Computed values

Q: What does r2SCAN on r2SCAN+rVV10 geometries give for a surface Co atom (bonded to 9 Co, and to S of the adsorbate; 0.1 Å above the adsorbate-free surface's top heavy atom; one of 3 alike) beside reacted COS (split into CO (on Co) and S (on Co)) on bare Co(0001) surface (1.19 nm⁻² coverage) (remark: other products may be lower)?
A: The Q_Bader of Co (ground state) is 0.10 e, the Q_Bader of Co (final state, incl. core-hole charge) is -0.02 e, the ground-state μ_spin(Co) is 1.74 μ_B and the m_spin at the Co site (core hole present) is 0.41 μ_B.